formula; space group; method; result
tetragonal Ni4Pd15Pt; #123; DFT-r2SCAN; "unsigned on-site spin magnetic moment (Ni, w/ SOC) 1.09 μB; unsigned on-site spin magnetic moment (Pt, w/ SOC) 0.32 μB; net spin magnetic moment including spin–orbit interaction 9.52 μB per formula unit"
trigonal EuSiTeO6; #149; DFT-r2SCAN; unsigned on-site spin magnetic moment (Eu, w/ SOC) 6.60 μB